Simulation summary

Formula; Functional; Remark; Ti-I bond length in the transition state (breaking bond) [Å]; d(I–Si) at the transition state for the incipient bond [Å]; Absolute value of the transition-state imaginary frequency, frozen slab [1/cm]; ΔZPE‡ (forward) [eV]
the reaction TiI4* + SiI3* → TiI3* + SiI4* on Si/Ti-terminated Ti5Si3(0001); rev-vdW-DF2; "the program warned about an electronic state; the barrier may be far too high, as the path may not begin at the reactant's lowest pose"; 4.35; 5.32; 23; -0.02